DFT results

HSE06 predicts that ordered Ga0.75Al1.25O3 (No. 146) has a calculated energy gap of 6.32 eV.

HSE06 predicts that Mg2N2OSr2 (No. 166) has a calculated energy gap of 3.18 eV.